Calculated properties

hydroxylated α-quartz SiO$_2$(0001) (9.7 geminal silanols/nm²), etch step (*O)Si(OH)3 + H2O(g) → *OH + Si(OH)4(g) (H2O breaking the last Si-O back bond, with a neighbouring group of the surface as the proton's relay; once the site has reacted with 1 H2O), 1.44 nm² supercell by HSE06-D3(BJ)//r²SCAN+rVV10 -> position of the slab's lowest empty electronic level after the step and loss of any gaseous product (vacuum level set to zero) -1.65 eV
Si(111) surface with each topmost Si atom bonded to one H atom, etch step (*Si)Si(OH)3 + HCl(g) → *SiH + SiCl(OH)3(g) (HCl breaking the last Si-Si back bond), 1.15 nm² supercell by r²SCAN+rVV10 (remark: its k-points omit Γ, so the gap may be too wide) -> position of the slab's lowest empty electronic level after the step and loss of any gaseous product (vacuum level set to zero) -3.62 eV